[RPA@r2SCAN] Ag3Mo5 (Cmm2): ΔH_f = 0.30 eV atom⁻¹